Calculated properties

* Y2AsN (space group P4/mmm): optB86b-vdW (remark: doubtful: the cell and its end members may not have kept one structure) excess enthalpy over a mechanical mixture of Fm-3m YN and Fm-3m YAs 462.5 meV atom⁻¹